Simulation summary

1. Zr-Ni-Al compound ZrNi2Al5 (I4/mmm, tetragonal): r2SCAN shear modulus 95 GPa, Young's modulus 230 GPa
2. Cs5K4As3 (cesium potassium arsenide) (P-3m1, trigonal): r2SCAN+rVV10 shear modulus 8 GPa, Young's modulus 22 GPa